Crystal	Symmetry	Theory	Formation energy per atom [eV per atom]
orthorhombic Cr3NaSe5	Cmcm, No. 63	DFT (r2SCAN)	-0.85
orthorhombic Mn2Te2Se	Cmcm, No. 63	r2SCAN+rVV10	-0.42
cubic AlNi6Si	Fm-3m, No. 225	DFT (r2SCAN)	-0.42
monoclinic Sn2HfO6	P21/c, No. 14	r2SCAN+rVV10	-2.56
monoclinic SiSe3	P21/c, No. 14	r2SCAN+rVV10	-0.33
trigonal Zn3La2P4	P-3m1, No. 164	r2SCAN+rVV10	-0.94
tetragonal VTiN2	P4/mmm, No. 123	DFT (r2SCAN)	-1.62
NbMnAuSnSi	Pmc21	DFT (r2SCAN)	-0.35